Calculated properties

crystal & symmetry & method & bulk modulus [GPa] \\
\hline
V2Fe3Al & P4/mmm & r2SCAN meta-GGA & 197 \\
Hg5S2Se2Te & I-4m2 & Stillinger-Weber (force field) & 54 \\
AlSiS3 & P-31m & HSE06+D3 & 35 \\
ZrTi2Fe2Cu & I4mm & PET-OMat-S (machine-learned potential) & 142 \\
SrMg2AuGa & I4mm & PET-OMAD-S (machine-learned potential) & 46 \\
La2Co4SiGeN2 & Amm2 & MACE-MPA-0 (machine-learned potential) & 125 \\
Mg5Pd4Sn & P4/mmm & DFT (PBEsol) & 81 \\
Hg3Zn2Te5 & R3m & Stillinger-Weber (force field) & 47 \\
TiNbMoAl2 & P-1 & PET-OMAD-S (machine-learned potential) & 142 \\
FrKI2 & R-3m & PET-MAD-S 1.6 (machine-learned potential) & 9 \\
B5P2AsSb2 & Imm2 & DFT (PBEsol) & 134 \\
CuAg3Si2Se6 & P1 & PET-OMat-S (machine-learned potential) & 49 \\
Sr2AgAuBi2 & P-4m2 & DFT (PBEsol) & 48 \\
Ag2HgGeS4 & I-4 & PET-OMAD-S (machine-learned potential) & 62 \\
chalcopyrite MgSiP2 & - & HSE06 hybrid DFT & 80 \\
In2Al3Sb5 & Imm2 & PET-MAD-S 1.6 (machine-learned potential) & 47 \\